Simulation summary

Q: What does r2SCAN give for an O atom (bonded to 2 Ga; to 1 In and 2 Ga without the defect; 3.15 Å from the defect) at an O vacancy (charge +2; the missing O was bonded to 2 Ga and 1 Zn; nearest metals Zn at 1.9 Å, Ga at 2.1 Å, Ga at 2.7 Å, In at 3.6 Å and Ga at 3.8 Å) in glassy InGaZnO4 (remark: such values missed their lab check; a learned potential made the glass; includes a lasting rearrangement of the glass)?
A: The quadrupole coupling C_Q of ¹⁷O is 5.43 MHz and the field-gradient asymmetry η is 0.86.